First-principles data

B1 InN | r²SCAN | hydrostatic pressure coefficient of the energy gap: 39.9 meV/GPa | theoretical dE_g/d ln V: -7.42 eV | theoretical volume deformation potential of the minimum direct band gap: -9.88 eV | modulus of hydrostatic compression: 186 GPa; vs experiment: bulk modulus 170 GPa (rocksalt); InN (wurtzite, P63mc): pressure slope of the gap 30 meV/GPa
VZrB₄ (P6/mmm) | r²SCAN | lightness in the CIE L*a*b* color space: 75 | a*: 1 | b* value: 3 | chroma C*: 4
Cr₂MgO₆ (Amm2) | r²SCAN+U | average net Bader charge per Mg atom: 1.78 e | average net Bader charge per Cr atom: 2.14 e | average net Bader charge per O atom: -1.01 e
GaAgPd₅ (P4/mmm) | r²SCAN | Pd 4d contribution to N(EF) in states per eV per Pd atom: 0.58 | Ag 4d contribution to N(EF) in states per eV per Ag atom: 0.099 | Ga 4s contribution to N(EF) in states per eV per Ga atom: 0.075 | Ga 4p contribution to N(EF) in states per eV per Ga atom: 0.29